According to rev-vdW-DF2, MgPt<sub>6</sub>Pd (Fm-3m) has an electronic density of states near the Fermi level (within about 0.4 eV) of 0.988 states/eV per atom.

According to optB86b-vdW, gold incorporated on the palladium sublattice in Mg<sub>3</sub>Pd<sub>3</sub>In (R-3m) (substituted fraction x = 1/12) has an electronic density of states near the Fermi level (within about 0.4 eV) of 0.368 states/eV per atom.